Al2O3 (bulk) (R-3c), etch reaction 1/2 Al2O3(s) + 3 H(Me2amd)(g) → Al(Me2amd)3(g) + 1.5 H2O(g) (Me2amd = N,N'-dimethylacetamidinate) / rev-vdW-DF2//r2SCAN+rVV10 (remark: only r2SCAN+rVV10 has a lab check's verdict) / overall reaction energy, normalized per atom removed: 1.59 eV
α-AlF3(01-12), five-coordinated site, reaction Al* + 3 F* + HCl(g) → Al vacancy + AlF2Cl(g) + HF(g) at a top Al atom (originally bonded to 5 F), 1.92 nm^2 surface supercell / rev-vdW-DF2//r2SCAN+rVV10 (remark: r2SCAN+rVV10 missed its lab check on which materials etch) / overall reaction energy, normalized per atom removed: 4.99 eV
fluorinated (111) surface of cubic bixbyite In2O3, 3.4 F atoms/nm², reaction In* + 3 F* + 3 CH3OH(g) → In vacancy + In(OCH3)3(g) + 3 HF(g) at a top In atom (originally bonded to 3 O and 3 F), 1.78 nm^2 surface supercell / HSE06-D3(BJ)//r2SCAN+rVV10 (remark: r2SCAN+rVV10 missed its lab check on which materials etch) / overall reaction energy, normalized per atom removed: 7.17 eV
(100) face of β-ZrF4, reaction Zr* + 4 F* + 2 HI(g) → Zr vacancy + ZrF2I2(g) + 2 HF(g) at a top Zr atom (originally bonded to 6 F), 1.54 nm^2 surface supercell / r2SCAN+rVV10 (remark: this method missed its lab check on which materials etch) / overall reaction energy, normalized per atom removed: 4.05 eV
fluorinated (111) surface of cubic bixbyite Y2O3, 3.1 F atoms/nm², reaction Y* + 3 F* + 3 SiCl4(g) → Y vacancy + YCl3(g) + 3 SiFCl3(g) at a top Y atom (originally bonded to 3 O and 3 F), 1.94 nm^2 surface supercell / ωB97M-V//r2SCAN+rVV10 (remark: r2SCAN+rVV10 missed its lab check on which materials etch) / overall reaction energy, normalized per atom removed: 7.56 eV
hexacoordinate site on the (100) face of ScF3, reaction Sc* + 3 F* + SiCl4(g) → Sc vacancy + ScF2Cl(g) + SiFCl3(g) at a top Sc atom (originally bonded to 6 F), 1.62 nm^2 surface supercell / rev-vdW-DF2//r2SCAN+rVV10 (remark: r2SCAN+rVV10 missed its lab check on which materials etch; includes a rearrangement of the surface; the vacancy's form may be peculiar to r2SCAN+rVV10) / overall reaction energy, normalized per atom removed: 4.02 eV
NiCl2(10-14), reaction Ni* + 2 Cl* + H2O(g) → Ni vacancy + NiCl(OH)(g) + HCl(g) at a top Ni atom (originally bonded to 5 Cl), 1.44 nm^2 surface supercell / HSE06-D3(BJ)//r2SCAN+rVV10 (remark: r2SCAN+rVV10 missed its lab check on which materials etch) / overall reaction energy, normalized per atom removed: 4.15 eV
fluorinated wurtzite ZnO(10-10), with 11.9 F per nm², reaction Zn* + 2 F* + 2 N2H4(g) → Zn vacancy + ZnF2(N2H4)2(g) at a top Zn atom (originally bonded to 4 F and 1 O), 1.34 nm² cell / ωB97M-V//r2SCAN+rVV10 (remark: not checked against measurements; the surface is metastable, as it has a lower form) / overall reaction energy, normalized per atom removed: 0.57 eV
fluorinated m-ZrO2(-111) with 18.0 F/nm², reaction Zr* + 4 F* + Ga(NMe2)3(g) → Zr vacancy + ZrF3(NMe2)(g) + GaF(NMe2)2(g) at a top Zr atom (originally bonded to already come out onto the surface, 6.4 Å from its site, and has 6 F), for a reconstructed variant of the surface, lateral cell area 1.33 nm² / HSE06-D3(BJ)//r2SCAN+rVV10 (remark: r2SCAN+rVV10 missed its lab check on which materials etch; the surface has many rebuilt forms, and lower ones may exist; the surface is metastable, as it has a lower form) / overall reaction energy, normalized per atom removed: 2.84 eV
fluorinated β-Ga2O3 (010) surface with an F coverage of 11.6 nm⁻², reaction Ga* + 3 F* + NMe3(g) → Ga vacancy + GaF3(NMe3)(g) at a top Ga atom (originally bonded to 3 F and 2 O), 1.37 nm^2 surface supercell / HSE06-D3(BJ)//r2SCAN+rVV10 (remark: not checked against measurements; the surface is metastable, as it has a lower form) / overall reaction energy, normalized per atom removed: 2.47 eV
InF3(01-12), reaction In* + 3 F* + 3 HBr(g) → In vacancy + InBr3(g) + 3 HF(g) at a top In atom (originally bonded to 6 F), 1.17 nm^2 surface supercell / RPBE//r2SCAN+rVV10 (remark: r2SCAN+rVV10 missed its lab check on which materials etch) / overall reaction energy, normalized per atom removed: 1.02 eV
bulk SnF4 (I4/mmm), etch reaction SnF4(s) + 4 Hhfac(g) → Sn(hfac)4(g) + 4 HF(g) / HSE06-D3(BJ)//r2SCAN+rVV10 (remark: only r2SCAN+rVV10 has a lab check's verdict) / overall reaction energy, normalized per atom removed: 1.65 eV
glassy HfF4, reaction Hf* + 4 F* + 3 H2(g) → Hf vacancy + HfH3F(g) + 3 HF(g) at a top Hf atom (originally bonded to 6 F), 1.39 nm^2 surface supercell / HSE06-D3(BJ)//r2SCAN+rVV10 (remark: r2SCAN+rVV10 missed its lab check on which materials etch; one site of one small amorphous model) / overall reaction energy, normalized per atom removed: 9.11 eV
bulk LiF (Fm-3m), etch reaction LiF(s) + pyridine(g) → LiF(py)(g) (py = pyridine) / rev-vdW-DF2//r2SCAN+rVV10 (remark: only r2SCAN+rVV10 has a lab check's verdict) / overall reaction energy, normalized per atom removed: 1.80 eV
CuCl2 (bulk) (C2/m), etch reaction CuCl2(s) + HCOOH(g) → CuCl(HCOO)(g) + HCl(g) / RPBE//r2SCAN+rVV10 (remark: only r2SCAN+rVV10 has a lab check's verdict) / overall reaction energy, normalized per atom removed: 0.81 eV
MgCl2(10-14), reaction Mg* + 2 Cl* + 2 NH3(g) → Mg vacancy + MgCl2(NH3)2(g) at a top Mg atom (originally bonded to 5 Cl), 1.56 nm^2 surface supercell / rev-vdW-DF2//r2SCAN+rVV10 (remark: not checked against measurements) / overall reaction energy, normalized per atom removed: 0.85 eV
amorphous HfO2 surface with an F coverage of 6.7 nm⁻², reaction Hf* + 4 F* + 2 pyridine(g) → Hf vacancy + HfF4(py)2(g) (py = pyridine) at a top Hf atom (originally bonded to 5 F and 1 O), 1.19 nm^2 surface supercell / r2SCAN+rVV10 (remark: not checked against measurements; one patch of a glass that a learned potential made; the surface is metastable, as it has a lower form) / overall reaction energy, normalized per atom removed: 2.04 eV
ZrF4 (bulk) (C2/c), etch reaction ZrF4(s) + CO(g) → ZrF4(CO)(g) / r2SCAN+rVV10 / overall reaction energy, normalized per atom removed: 2.25 eV
glassy HfOF2, reaction Hf* + 4 F* + 4 Hhfac(g) → Hf vacancy + Hf(hfac)4(g) + 4 HF(g) at a top Hf atom (originally bonded to 6 F), 1.39 nm^2 surface supercell / rev-vdW-DF2//r2SCAN+rVV10 (remark: r2SCAN+rVV10 missed its lab check on which materials etch; one site of one small amorphous model) / overall reaction energy, normalized per atom removed: 1.96 eV
bulk LaCl3 (P63/m), etch reaction LaCl3(s) + PMe3(g) → LaCl3(PMe3)(g) / RPBE//r2SCAN+rVV10 (remark: only r2SCAN+rVV10 has a lab check's verdict) / overall reaction energy, normalized per atom removed: 0.67 eV
ZnF2 (bulk) (P42/mnm), etch reaction ZnF2(s) + HI(g) → ZnFI(g) + HF(g) / r2SCAN+rVV10 / overall reaction energy, normalized per atom removed: 1.91 eV
LaF3(0001), reaction La* + 3 F* + 3 H(Me2amd)(g) → La vacancy + La(Me2amd)3(g) + 3 HF(g) (Me2amd = N,N'-dimethylacetamidinate) at a top La atom (originally bonded to 9 F), 1.33 nm^2 surface supercell / RPBE//r2SCAN+rVV10 (remark: r2SCAN+rVV10 missed its lab check on which materials etch) / overall reaction energy, normalized per atom removed: 5.39 eV
TiO2 (bulk) (I41/amd), etch reaction TiO2(s) + 4 Hacac(g) → Ti(acac)4(g) + 2 H2O(g) / ωB97M-V//r2SCAN+rVV10 (remark: only r2SCAN+rVV10 has a lab check's verdict) / overall reaction energy, normalized per atom removed: 0.73 eV